orthorhombic FeHO₃Sr₂ (No. 71) was studied in r2SCAN, where its density equals 5.167 g/cm³, its mean distance to the closest neighbouring atom equals 2.084 Å, its length of lattice vector a equals 3.657 Å, its cell length b equals 3.878 Å, its unit-cell parameter c equals 12.70 Å and its average Fe-site bond length (6 nearest neighbors) equals 1.922 Å.